NiAs-type CuSn by r²SCAN -> ΔEf 0.0 eV atom⁻¹
LiSrCu intermetallic (space group Pnma) by r²SCAN -> ΔEf 0.0 eV atom⁻¹
MgBe2Se3 (space group Cc) by r²SCAN -> ΔEf -1.1 eV atom⁻¹
cesium sodium hafnium telluride (CsNaHfTe₃) (space group C2/c) by r²SCAN -> ΔEf -1.2 eV atom⁻¹
calcium platinum boride (CaPt₂B) (space group P6₂22) by r²SCAN -> ΔEf -0.9 eV atom⁻¹
ScV₂Al₄ intermetallic (space group I4/mmm) by PBEsol -> ΔEf -0.4 eV atom⁻¹
sodium copper iron oxide (Na₄Cu₃FeO₈) (space group P-1) by r²SCAN+U -> ΔEf -1.3 eV atom⁻¹
Li₂ZnSiTe₄ (space group I-42m) by r²SCAN -> ΔEf -0.6 eV atom⁻¹
tin niobium oxide (SnNbO₄) (space group Cm) by r²SCAN -> ΔEf -2.3 eV atom⁻¹
sodium mercury fluoride (Na₂HgF₆) (space group Pnnm) by r²SCAN -> ΔEf -1.9 eV atom⁻¹
Mn₂Al intermetallic (space group I4/mmm) by r²SCAN -> ΔEf -0.2 eV atom⁻¹
orthorhombic In₂Mo₃O₁₂ by HSE06 -> ΔEf -1.9 eV atom⁻¹
YOsB2 (space group Pnma) by r²SCAN -> ΔEf -0.6 eV atom⁻¹
chalcopyrite CuBS₂ by r²SCAN+rVV10 -> ΔEf -0.5 eV atom⁻¹
tungsten sulfide (WS₂) (space group P6₃/mmc) by HSE06+D3 -> ΔEf -0.9 eV atom⁻¹ [experiment: formation enthalpy -259.4 kJ/mol (hexagonal, 298 K)]
zirconium rhenium germanide (ZrReGe) (space group P-62m) by r²SCAN -> ΔEf -0.6 eV atom⁻¹
Hg₂SiS₄ (space group I-42m) by HSE06 -> ΔEf -0.5 eV atom⁻¹
Ba₁₁(CN₂)₂N₆ (space group Pnn2) by r²SCAN -> ΔEf -0.7 eV atom⁻¹
Ca3(BO3)As (space group P63/mmc) by r²SCAN -> ΔEf -2.6 eV atom⁻¹
Nd2CoAl4Ge2 (space group I4/mmm) by r²SCAN -> ΔEf -0.7 eV atom⁻¹
barium yttrium fluoride (BaY₃F₁₁) (space group P-1) by r²SCAN -> ΔEf -4.4 eV atom⁻¹
Er2Mg2Ru (space group I4/mmm) by r²SCAN -> ΔEf -0.3 eV atom⁻¹
La₂Si₃O₉ (space group P-1) by r²SCAN+rVV10 -> ΔEf -3.3 eV atom⁻¹
manganese oxide (MnO₂) (space group P-31m) by r²SCAN+U -> ΔEf -1.8 eV atom⁻¹ [experiment: MnO2 (phase not stated): formation enthalpy -520 kJ/mol, or -1.796 eV/atom (298 K)]
strontium scandium sulfide (SrSc₂S₄) (space group Pnma) by r²SCAN -> ΔEf -2.3 eV atom⁻¹
PrSi2 (space group I41/amd) by r²SCAN -> ΔEf -0.6 eV atom⁻¹ [experiment: PrSi2 (phase not stated): formation enthalpy -184.5 kJ/mol, or -0.6374 eV/atom]
rubidium tin oxide (Rb₂SnO₃) (space group Cmcm) by r²SCAN+rVV10 -> ΔEf -1.8 eV atom⁻¹
cobalt nickel silicide (CoNiSi₄) (space group R-3m) by r²SCAN -> ΔEf -0.4 eV atom⁻¹
cubic Laves phase LuAl₂ by r²SCAN -> ΔEf -0.5 eV atom⁻¹
Y₃Rh₄Hg intermetallic (space group R-3m) by r²SCAN -> ΔEf -0.7 eV atom⁻¹
zirconium vanadium oxide (ZrVO₄) (space group C2/c) by r²SCAN -> ΔEf -3.2 eV atom⁻¹
CaTi(BO3)2 (space group R-3) by r²SCAN -> ΔEf -3.0 eV atom⁻¹